Calculated properties

Within rev-vdW-DF2, the reaction MoO2Cl2* + Al* → MoO2Cl* + AlCl* on Mo(110) precovered with 14.3 Al per nm² (1.12 nm² surface supercell) (remark: the barrier may be too low, as DFT didn't follow the whole path) is found to have a Mo–Cl distance in the transition state, breaking bond of 2.36 Å, a Cl-Al bond length in the transition state (forming bond) of 3.40 Å, a ν‡ (magnitude of the imaginary frequency, fixed slab) of 51 1/cm, a q_ads(TS), net Bader charge of -3.26 e and a ΔE_ZPE‡ for the forward reaction of -0.01 eV.